## IrAl [Pm-3m], free-standing 1.06 nm thick (110) film, slab of 5 atomic layers, ordered F adlayer (7.9 atoms/nm²) on the top surface, 300 K, transport along [1-10]
DFT (r2SCAN) results
remark: not checked against measurements
ballistic conductance per unit width: 4.95 G₀/nm
Sharvin conductance per unit area: 0.362 ×10¹⁵ S/m²
ballistic G/A as a fraction of the bulk value: 1.18
σ/σ_bulk (same constant τ): 0.881
ballistic conductance normalised by that of the bare film for the same transport direction: 0.685

## Ir [Fm-3m], free-standing 0.96 nm thick (100) film, conduction along [011] at 300 K, 5 atomic planes thick
PBEsol on rescaled r²SCAN geometries results
remark: not checked against measurements
ballistic conductance per unit width for a Fermi level shift of -0.2 eV: 21.5 G₀/nm
ballistic conductance per unit width for a Fermi level shift of -0.1 eV: 21.4 G₀/nm
ballistic conductance per unit width for a Fermi level shift of +0.1 eV: 21.2 G₀/nm
ballistic conductance per unit width for a Fermi level shift of +0.2 eV: 21.9 G₀/nm

## Mo [Im-3m], free-standing 0.67 nm thick (110) film, conduction along [1-1-1] at 300 K, 3 atomic planes thick
PBEsol on rescaled r²SCAN geometries results
remark: not checked against measurements
ballistic conductance per unit width: 14.1 G₀/nm
Sharvin conductance per unit area: 1.64 ×10¹⁵ S/m²
ballistic G/A as a fraction of the bulk value: 1.27
σ/σ_bulk (same constant τ): 1.04

## Cu [Fm-3m], free-standing 3.04 nm thick (100) film, conduction along [011] at 300 K, 17 atomic planes thick
DFT (r2SCAN) results
remark: not checked against measurements
ballistic conductance per unit width for a Fermi level shift of -0.2 eV: 43.8 G₀/nm
ballistic conductance per unit width for a Fermi level shift of -0.1 eV: 44.5 G₀/nm
ballistic conductance per unit width for a Fermi level shift of +0.1 eV: 46.5 G₀/nm
ballistic conductance per unit width for a Fermi level shift of +0.2 eV: 46.7 G₀/nm